DFT results

[HISS] one N atom replacing one O atom in amorphous In-Ga oxide (In:Ga atomic ratio 1:5), O site with O–Ga bonds of 1.84, 1.91 and 1.95 Å before defect formation, εF at the CBM, μ = ½E(N2) and ½E(O2) (remark: a learned potential made the glass; not checked against measurements, and a related check on crystals missed; one site in one model): energy required to form the defect in charge state +1 = 6.25 eV, energy required to form the defect in charge state -1 = 3.06 eV